Calculated properties

| Compound | Space group | Case | Functional | Magnetic moment per atom [μB per atom] |
|---|---|---|---|---|
| BeMn3Te4 | #156 | on the lattice of BeCd3Te4 | hybrid DFT (HSE06) | 1.88 |
| HfCo2In | #225 | - | DFT (LDA) | 0.23 |
| Y2MoWO8 | #5 | - | hybrid DFT (HSE06) | 0.17 |
| Ni5Ge | #65 | - | DFT (r2SCAN) | 0.34 |